First-principles data

RuRh (space group C2, #5), under 4 GPa pressure
functional: r²SCAN
a-axis lattice constant: 8.091 Å
unit cell dimension b: 4.671 Å
lattice parameter c: 5.050 Å
density: 12.57 g/cm³
average nearest-neighbor distance ⟨dNN⟩: 2.637 Å
shortest Ru–neighbor distance in the first coordination shell: 2.635 Å

CrMnPAs (space group P3m1)
functional: r²SCAN
DOS within ~0.2 eV of EF: 0.488 states/eV per atom
average Fermi velocity: 3.905 10⁵ m/s
DOS spin polarization near EF: 12.81 %
maximum atom-resolved spin moment: 2.919 Bohr magnetons

YGaSc2In2N6 (space group C2, #5), under 2 GPa pressure
functional: PET-MAD-S 1.6 (machine-learned potential)
volume: 11.9 Å³ per atom

LaAgO2 (space group R-3m)
functional: PBE+D3
calculated lowest direct bandgap: 3.257 eV

Fe3Co2 (space group Fmmm), +1% biaxial strain in the (100) plane
functional: MEAM (force field)
strain energy: 1.340 meV per atom
mean in-plane normal stress in the tension-positive convention: 1.889 GPa

Sn5S7Se3 (space group P3m1, #156), ordered, space group P3m1, 10% unlike pairs
functional: PET-MAD-S 1.6+D3(BJ) (machine-learned potential)
ΔHf: -0.54 eV per atom

Mn2AuPd (space group Pmmm, #47)
functional: GGA-PBE
volume: 15.2 Å³ per atom

BiPTe (space group P3m1, #156)
functional: PBE+D3(BJ)
ΔHf: 0.06 eV per atom

NiPdSi2 (space group P2_1, #4)
functional: r2SCAN+rVV10
D(EF): 0.245 states/eV per atom

Cu2CdSnO4 (space group C2/m, #12), (100)-plane biaxial strain: -3.6%, cell clamped out of plane
functional: SevenNet-0+D3(BJ) (machine-learned potential)
strain energy: 26.41 meV per atom
mean in-plane normal stress in the tension-positive convention: -9.027 GPa

Sn2Ge3SiN8 (space group Cm, #8), biaxial ε∥ = +1.5%, (001) plane
functional: r²SCAN
volume: 11.0 Å³ per atom

VWO4 (space group I-4m2, #119)
functional: vdW-DF-C09
ΔHf: -2.37 eV per atom